1. Ba2Cu3AuP8 [C2]: DFT-PBEsol formation energy from the elements -0.35 eV/atom
2. Ca2 Cl3 Cs2 F1 H2 [#69]: DFT-PBEsol formation energy from the elements -1.88 eV/atom